Calculated properties

compound; symmetry; system; theory; remark; result
ordered Hg0.25Zn0.75S; #215; -; hybrid DFT (HSE06); -; frequency of the lowest Γ-point optical mode (negative values denote imaginary frequencies) 52.50 cm-1
MnOsAl; P4/nmm; -2% uniaxial strain along [100]; PBEsol+SOC; -; calculated E_gap 0.00 eV
AlGa2Sr2; #71; -; DFT (PBEsol); without LO-TO splitting; highest optical phonon frequency at Γ 336 cm-1
lithium monoboride (LiB); #194; at the lattice parameters of IrB; HSEsol; -; "electronic DOS in a window of about ±0.2 eV centered on the Fermi energy 0.356 states/eV per atom; mean carrier speed at the Fermi energy 6.344 10⁵ m/s"